Compound  Symmetry  Case  Method  Remark  Result
complexation reaction [MoF4(H2O)2] + F⁻ ⇌ [MoF5(H2O)]⁻ + H2O in aqueous solution  -  -  r2SCAN-D4/SMD//B3LYP-D4 with no outer waters  the same calculation in ωB97M-V/SMD missed its lab check; the method's mean absolute error on like measurements is 8.8 log units; a structure keeps a stray imaginary mode  log₁₀ K_bind (25 °C) 19.7
dissociative electron capture by gaseous CuCl(NH2) to give Cu(NH2) + Cl⁻  -  -  r2SCAN-D4//ωB97X-D3(BJ)  not checked against measurements; the double hybrid and the other functionals disagree  0 K thermochemical threshold energy 0.43 eV
TiSi2  Fddd  Ag solute, chemical potentials bounded by the elemental phases or spontaneous vacancy formation, competing compounds not considered  RPBE on r2SCAN geometries  the same calculation in r2SCAN missed its lab check; this route is in doubt  equilibrium activation energy for diffusion by the Ti vacancy mechanism, relative to its most stable site (Ti-rich limit) 9.25 eV; equilibrium activation energy for diffusion by the Ti vacancy mechanism, relative to its most stable site (Si-rich limit) 5.77 eV
Ge(100)-(2×1), with one SH and one H on each dimer, and every SH on the same side of the row  -  recoil ejection of Ge(SH) from the surface, Ge(SH) recoiling as a unit along the outward normal, bound to the surface by 3 Ge–Ge bonds, its Ge initially 2.38 Å below the uppermost atom, 1.28 nm² supercell at 0 K  r2SCAN  -  mean length of its Ge-Ge bonds to the surface (before the kick) 2.48 Å; Ge-S bond length within the group (before the kick) 2.24 Å; S-H bond length within the group (before the kick) 1.35 Å; Q_Bader(group) before recoil -0.01 e
gas-phase dissociative electron attachment e⁻ + Ti(C5Me5)(OMe)2 → Ti(OMe)2 + C5Me5⁻  -  -  B2GP-PLYP-D3(BJ)//ωB97X-D3(BJ)  not checked against measurements  0 K thermochemical threshold energy 2.72 eV
C-for-Si substitution in the near-interface region of SiO2 on polar-oriented 4H-SiC  -  Si-terminated (0001) 4H-SiC/SiO2 interface 1, site 5.8 Å from it on the 4H-SiC side, bonded to 4 C  TASK  one site in one model; shallow levels aren't counted  stable charge state q for all Fermi levels in the 4H-SiC gap 0.00 e
clean Si(100)-p(2×2) with buckled dimers  -  band of the symmetric C-H stretch of CH3 bonded to N (2 modes per cell) at the reacting site after the step SiMe3(NMe2) → SiMe3* + NMe2*, in-plane cell area of 1.2 nm²  r2SCAN+rVV10  the product may have lower forms  harmonic wavenumber of the lowest mode in the band 2945 cm^-1; harmonic wavenumber of the highest mode in the band 2954 cm^-1; band position in the harmonic approximation with the electric vector perpendicular to the surface 2954 cm^-1; harmonic vibrational wavenumber for polarisation in the surface plane 2947 cm^-1
O-doped Σ3 (111)[1-10] symmetric tilt grain boundary in bcc Mo  -  1 solute atom per 0.69 nm²  RPBE  only its sign in r2SCAN was checked against measurements  solute-induced change in the work of separation per solute atom in the Rice-Wang model, lowest-energy site on either fracture surface (negative = embrittling) -1.09 eV
gaseous GaMe2(CH2Ph)  -  name: (benzyl)dimethylgallium  B2GP-PLYP-D3(BJ)//ωB97X-D3(BJ)  not checked against measurements  adiabatic ionisation potential (AIP) 7.48 eV; adiabatic electron affinity 0.17 eV; negative-ion vertical detachment energy 0.89 eV
O on an outer site of N in free-standing monolayer MoSi2N4  -  -  dielectric-dependent range-separated hybrid r2SCAN  a shallow level, mostly set by the cell's size; depends on the cell's size; such values missed their lab check  (+/0) defect level above the top of the valence band 2.16 eV; (+/0) defect level below the bottom of the conduction band 0.69 eV; (+1/0) charge transition level relative to the vacuum level -3.87 eV
NH3(ads) on Ru(0001) with an initial EtCp coverage of 1.3 per nm²  -  in-plane cell area 1.59 nm²  RPBE//rev-vdW-DF2  the same calculation in rev-vdW-DF2 missed its lab check on clean surfaces  E_ads (negative if bound) -0.46 eV
solid Zr(C6H6NO)2(NMe2)2 (C6H6NO has SMILES Cc1cccc([O-])n1)  -  hypothetical molecular crystal, P-1, primitive cell containing 2 f.u., structure prototype: the Ti analog  rev-vdW-DF2  -  Zr-O bond length (avg.) 2.170 Å; Zr-N bond length (avg.) 2.224 Å; shortest C···H contact between neighbouring molecules 2.52 Å; shortest O···H contact between neighbouring molecules 2.35 Å; shortest intermolecular H···H distance 2.28 Å
the gas-phase dissociative ionization e⁻ + Si(O)H → SiO⁺ + H + 2 e⁻  -  -  B2GP-PLYP-D3(BJ)//ωB97X-D3(BJ)  not checked against measurements  0 K thermochemical threshold energy 12.52 eV
a-Si3N4 with 4.3 NH2/nm² and 4.3 NH/nm²  -  reaction N-[C4H8O]* + RuCp2 → N-Ru(C5H5)* + [C4H8O]C5H5* (RuCp2 = bis(cyclopentadienyl)ruthenium) at a full inhibitor layer of butanal (bound by butanal → C4H8O*; 0.9 per nm²), 1.16 nm² slab cell, gas phase at 10 Pa  transition-state theory on HSE06-D3(BJ)//r2SCAN+rVV10  not checked against measurements; a higher saddle may lie on the way; from a constrained structure, not a true saddle; its edge-sharing tetrahedra may be unusually reactive; one patch of a glass that a learned potential made; the slab has a lower form; with estimated vibrations  log10 of the rate constant from the adsorbed state in s⁻¹ at 250 °C -30.5
gas-phase ion-pair formation e⁻ + InMe2(acac) → InMe(acac)⁺ + CH3⁻ + e⁻  -  acac: acetylacetonato  r2SCAN-D4//ωB97X-D3(BJ)  not checked against measurements  0 K thermochemical threshold energy 8.51 eV
aqueous species Fe(H2PO2)(H2O)5²⁺  -  octahedral, sextet, ligand bound by 1 O; ligand, in any protonation state: hypophosphite  ωB97M-V/SMD//B3LYP-D4 with no outer waters  -  IAO net charge q(Fe) 1.97 e; IAO-derived net charge of bound H2PO2 -0.59 e; mean q_IAO per H₂O ligand 0.12 e; maximum hydrogen IAO charge 0.454 e; electron spin population at the iron centre 4.37